With LDA on r²SCAN+rVV10 geometries, we obtain for a free-standing (110) film of 8 cation layers cut from polar orthorhombic (Pca21) HfO2 (polar axis c, with 1 HF taken up on each face per 36 Å² cell) (remark: not checked against measurements; sensitive to the arrangement of H) an absolute vacuum-level difference between the two surfaces of 0.01 eV. With HSE06 on r²SCAN geometries, we obtain for an O atom (bonded to 2 In and 3 Zn at 2.11 to 2.25 Å) in amorphous In-Zn oxide (In:Zn = 1:2) (defect-free, quenched sample 1) (remark: such values missed their lab check; a learned potential made the glass) a ¹⁷O quadrupole coupling C_Q (eQV_zz/h) of 2.61 MHz. Calculations on the gas-phase dissociative electron attachment e⁻ + Ta(NtBu)(NEt2)2 → Ta(NEt2)2 + NtBu⁻ with ωB97M-V//ωB97X-D3(BJ) (remark: not checked against measurements) yield a thermochemical threshold Eth(0 K) of 5.58 eV. With r²SCAN+rVV10, we obtain for butanal adsorbed on Si(100)-(2×1), with one Cl on each dimer atom (coverage 0.85 per nm², intact) (remark: not checked against measurements; at best metastable, as a reacted form is lower in r2SCAN+rVV10) an adsorption energy (negative if bound) of -0.31 eV. Calculations on the reaction HI* → H* + I* on Al/Ni-terminated NiAl(110) precovered with 10.7 O per nm² (0.94 nm² cell) with r²SCAN+rVV10//rev-vdW-DF2 (remark: the same calculation in rev-vdW-DF2 missed its lab check on clean surfaces' barriers; the surface itself rearranges; the saddle is mainly another motion than the bond's breaking) yield a reverse activation barrier from the separately adsorbed products of 1.96 eV. Calculations on a silicon vacancy (V_Si) in the vicinity of the Si(001)-HfO2 interface (8.5 Å into the Si from interface 1, the upper (001) face of Si against HfO2, at a site bonded to 4 Si) with HSE06 hybrid DFT (remark: one site in one model; the defect moves or rebonds away from this site; not converged with the cell's size; this method missed its lab check) yield an effective electron correlation energy, U_eff, of the defect in charge state 0 of 0.36 eV and an effective electron correlation energy, U_eff, of the defect in charge state -1 of 0.40 eV. Calculations on the gas-phase reaction AlH2(CH2CHCH2) → AlH + CH3CHCH2 with ωB97M(2)//PBE0-D3(BJ) (remark: the same calculation in ωB97M-V missed its lab check on main-group barriers) yield a ΔH‡(298 K), single step of 127.6 kJ mol⁻¹. Calculations on interstitial F adjacent to a substitutional S impurity at the O site (F_i–S_O) in alpha-quartz SiO2 (P3221, no. 154) (charge -1, atom: F with 1 Si at 1.68 Å, part of the defect) with PBEsol ΔSCF on r²SCAN geometries (remark: such values missed their lab check, which had only other elements) yield a F 1s XPS chemical shift vs. F on the O site (q = +1) of -6.45 eV. Calculations on the O atom (of those within 4 Å) whose 1s level changes most at an O vacancy (charge +2) in amorphous InGaZnO4 (a-InGaZnO4) with HSE06 on r²SCAN geometries (remark: such values missed their lab check; a learned potential made the glass; some sites include a lasting rearrangement of the glass) yield a mean abs(C_Q) of ¹⁷O bonded to 1 In and 2 Zn (3 sites) of 3.99 MHz. With ωB97M-V//ωB97X-D3(BJ), we obtain for the gas-phase dissociative ionization e⁻ + RuCpEt(CO) → RuCpEt + CO⁺ + 2 e⁻ (remark: not checked against measurements) a thermochemical threshold Eth(0 K) of 16.27 eV. Calculations on an N atom (bonded to 2 H and C, and to Si of the surface; donating an H bond to N) of intact adsorbed BuNH2 on NH2/NH-terminated a-Si3N4 (4.3 NH2 nm⁻², 4.3 NH nm⁻²) (coverage 0.86 per nm²) with HSE06 ΔSCF on r²SCAN+rVV10 geometries (remark: not checked against measurements; one small patch, and a learned potential made the glass; the surface is metastable, as it has a lower form; a bond of the surface opens) yield a core-level N 1s binding-energy shift (relative to N bonded to 2 H and C in gaseous BuNH2) of 0.74 eV. Calculations on a free-standing (001) film of 6 cation layers cut from tetragonal (P42/nmc) ZrO2 (indexed on a 3.6 × 3.6 × 5.2 Å cell, bare) with r²SCAN+rVV10 (remark: not checked against measurements) yield a γ_surf (mean of both faces) of 1.65 J/m2, a ΔE_tot w.r.t. the bulk P21/c phase of 504.2 meV per cation, an E(parent bulk) − E(monoclinic P21/c bulk) of 60.9 meV per cation and an absolute vacuum-level difference between the two surfaces of 0.00 eV. With GGA-PBEsol, we obtain for magnesium-doped wurtzite ZnO (33.3% of cation sites) ((0001) film at -2% biaxial strain, one quasi-random Zn32Mg16O48 cell, uniform polarization reversal through the layered hexagonal structure) (remark: the same calculation in r2SCAN+rVV10 missed its lab check; real films switch at far lower fields) a theoretical intrinsic coercivity from the steepest slope of the polarization-reversal path, forward of 36.4 MV/cm and an intrinsic coercive field from max. dE/dP along the path, backward switching of 35.8 MV/cm. With HSE06 on r²SCAN geometries, we obtain for an O atom (bonded to 2 In and 1 Zn; to 3 In and 1 Zn without the defect; 3.51 Å from the defect) at interstitial H (charge -1; as a hydroxyl; nearest metals In at 2.4 Å, In at 2.5 Å, In at 2.6 Å, In at 2.7 Å and In at 2.9 Å) in amorphous indium gallium zinc oxide with an atomic ratio of In:Ga:Zn = 10:1:1 (remark: such values missed their lab check; a learned potential made the glass; the structure isn't a minimum in HSE06; it may ionize in a larger cell; metals trap two of the electrons, and in HSE06 such forms are almost never as stable as charge +1; includes a lasting rearrangement of the glass) a ¹⁷O quadrupole coupling C_Q (eQV_zz/h) of 5.13 MHz. With LAK on r²SCAN geometries, we obtain for an O vacancy holding one H (charge 0; as H on metal; the missing O was bonded to 2 Ga and 1 Zn; nearest metals Ga at 1.9 Å, Zn at 2.5 Å, Ga at 2.7 Å, Zn at 3.1 Å and Zn at 3.2 Å) in amorphous In-Ga-Zn oxide (In:Ga:Zn = 1:1:2) (remark: not checked against measurements; a learned potential made the glass; this form is never the stable one in HSE06) a standard deviation of the complete electron paramagnetic resonance line shape from hyperfine coupling to indium, gallium and hydrogen nuclei of 85.2 mT, a standard deviation σ of the entire In, Ga and H hyperfine pattern in ESR after removing the nucleus with the largest contribution of 4.1 mT and a fractional spin participation ratio in a supercell of approximately 160 atoms of 0.032. Calculations on NiSi (Pmmn) (averaged over orientations, single crystal with fully diffuse surfaces, with the a axis shorter than b) with RPBE + a Boltzmann size-effect model (remark: not checked against measurements; its bulk resistivity comes from a calculation that missed its lab check) yield a square-wire resistivity at 295 K and 5 nm linewidth of 37.4 μΩ cm, a square-wire resistivity at 295 K and 10 nm linewidth of 24.0 μΩ cm, a square-wire resistivity at 295 K and 20 nm linewidth of 17.2 μΩ cm and a square-wire resistivity at 295 K and 50 nm linewidth of 13.2 μΩ cm. Calculations on the aqueous-phase attack of H2O on the oxide of SiGe (modeled by the Si(OH)3-OGe(OH)3 cluster) with rupture of the Si–O bond (3 further explicit waters, in pure water, associative path) with ωB97M-V/C-PCM//B3LYP-D4 (remark: this method missed its lab check) yield an overall free-energy barrier ΔG‡ (25 °C, largest climb from the reactants or any earlier minimum) of 85.9 kJ mol⁻¹ and a lg(k/s⁻¹) per bond from Eyring theory in pure H2O at 25 °C of -2.3. Calculations on the gas-phase reaction SnCl(NH2)3 → Sn(NH2)3 + Cl with PBE0-D3(BJ) yield a bond dissociation energy at 298 K (as an enthalpy) of 376.1 kJ mol⁻¹ and a reaction entropy at 298 K and 1 bar of 129 J/(mol K). Calculations on NiGa5 (I4/mcm, no. 140) (r2SCAN structure) with HSE06 hybrid DFT yield an average Fermi velocity of 10.6 ×10⁵ m/s. With optB88-vdW//rev-vdW-DF2, we obtain for *CH3OH → *CH3O + *H over Ir(211) (remark: not checked against measurements) a reaction energy with each species adsorbed separately of -0.75 eV. Calculations on H_i near the SiO2/GaN interfaces (polar faces of GaN) (0.1 Å into the amorphous SiO2 from interface 2, the N face, (000-1), of GaN against SiO2, bonded to 1 N at charge +1, bonded to 1 Si at charge -1) with TASK (remark: one site in one model; the same calculation in HSE06 missed its lab check) yield a Fermi level position above the GaN VBM where the stable charge state changes between +1 and -1 of 3.02 eV. Calculations on the ionic dissociation of H2CO3 in liquid H2O yielding HCO3⁻ + H⁺ (ligand, in any protonation state: carbonate) with ωB97M-V/SMD//B3LYP-D4 with 12 explicit outer waters (remark: the method's mean absolute error on like measurements is 1.1 log units) yield a −log₁₀ Ka (T = 25 °C) of 3.8 and a standard free energy of reaction (ΔG°_r, 25 °C) of 21.6 kJ mol⁻¹. Calculations on a vacancy on the Ga sublattice adjacent to a substitutional N impurity at the O site (V_Ga–N_O) in beta-Ga2O3 (C2/m, no. 12) (charge +3, spin 1/2, on the Ga site with 4 O at a mean 1.84 Å and the O site with 3 Ga at a mean 1.91 Å, about Cs symmetry, nucleus: Ga with 5 O at 1.89 to 2.03 Å, 3.27 Å from the atom with the most spin, mean of 2 alike) with HSE06 hybrid DFT (remark: the isotropic part lacks core polarization) yield an isotropic hyperfine parameter a(⁶⁹Ga) of 6.08 MHz and an anisotropic part (A∥ − a_iso)/2 of the ⁶⁹Ga hyperfine interaction of 1.33 MHz. With ωB97M-V without VV10//ωB97X-D3(BJ), we obtain for gaseous RhMeCl (name: chloro(methyl)rhodium) a dipole moment of 4.32 D. Calculations on the gas-phase dissociation SiEt(OMe) → SiEt + OCH3 with r²SCAN-D4//ωB97X-D3(BJ) (remark: not checked against measurements) yield a ΔE_diss(0 K) of 4.44 eV. With rev-vdW-DF2, we obtain for the reaction Co(Cp)* → Co* + (Cp)* on Al/Co-terminated CoAl(110) (remark: a much lower path may exist; DFT didn't follow the whole path) a breaking Co-C bond distance at the TS of 2.05 Å, a TS imaginary mode frequency with a frozen slab (absolute value) of 36 cm⁻¹, a Bader charge on the adsorbate in the transition state (net) of -0.85 e and a ZPE correction to the forward barrier of -0.10 eV. Calculations on Na substituting for Ti in amorphous Ti42Si8N50 (mean over sites) with PBEsol on r²SCAN geometries (remark: not checked against measurements; a learned potential made the glass; other atoms move most in some hops; some hops don't start from their lowest state; only 2 sites gave a value; sites were chosen for an easy hop of the host's atom) yield a vacancy-mechanism activation energy referenced to Ti self-diffusion, ΔEm − Eb with Eb positive for attraction of -0.29 eV. With GGA-PBEsol, we obtain for LuCoGa5 (P4/mmm, no. 123) (r2SCAN structure) an average Fermi velocity of 7.58 ×10⁵ m/s. Calculations on the aqueous conversion of [Ge(HO2)(OH)5]²⁻ (octahedral, singlet, ligand bound by 1 O, protonated at O) to [Ge(O2)(OH)4]²⁻ (trigonal bipyramidal, singlet, ligand bound by 1 O) (balanced by liquid water; ligand, in any protonation state: peroxide) with LC-ωPBE-D3(BJ)/SMD//B3LYP-D4 with no outer waters (remark: not checked against measurements) yield a standard Gibbs energy change at 25 °C of 16.4 kJ mol⁻¹. Calculations on SiH adsorbed on Pt(111) (1.29 nm² cell) with rev-vdW-DF2 (remark: the surface itself rearranges) yield an E_form per adsorbate (mean, 7.0 nm⁻², reference states SiH4(g), H2(g)) of -2.00 eV. Calculations on an adlayer of OH on Mo(110) (1.12 nm² cell) with optB88-vdW//rev-vdW-DF2 yield an E_form per adsorbate (mean, 0.9 nm⁻², reference states H2O(g), H2(g)) of -1.47 eV, an E_form per adsorbate (mean, 2.7 nm⁻², reference states H2O(g), H2(g)) of -1.48 eV, an E_form per adsorbate (mean, 5.3 nm⁻², reference states H2O(g), H2(g)) of -1.42 eV, an E_form per adsorbate (mean, 8.0 nm⁻², reference states H2O(g), H2(g)) of -1.39 eV, an E_form per adsorbate (mean, 10.7 nm⁻², reference states H2O(g), H2(g)) of -1.38 eV and an E_form per adsorbate (mean, 14.3 nm⁻², reference states H2O(g), H2(g)) of -1.26 eV. Calculations on the Cu adatom on pseudomorphic 2 ML Ir/Rh(111) with r²SCAN+rVV10 (remark: this method missed its lab check on metal adatoms; the program warned about an electronic state; the slab's magnetism may be an artefact; the added element's arrangement is assumed) yield an Ead, free-atom reference (negative for exothermic adsorption) of -3.706 eV.